Calculations on Hf3Zr2S3Se7 (P3m1) (+0.75% biaxial strain parallel to (0001)) with r2SCAN+D3(BJ) yield a strain normal to the (0001) plane of -0.352 %. With LDA, we obtain for AgAl (P-6m2) (+1.6% biaxial strain in the (0001) plane) a strain normal to the (0001) plane of -1.544 %. Calculations on Cu4In3GaO8 (P-3m1) (+1.5% biaxial strain parallel to (0001)) with GGA-PBEsol yield a strain normal to the (0001) plane of -0.891 %. Calculations on Cd2SSe (R3m) (-3% biaxial strain parallel to (0001)) with GGA-PBEsol yield a strain normal to the (0001) plane of 2.764 %.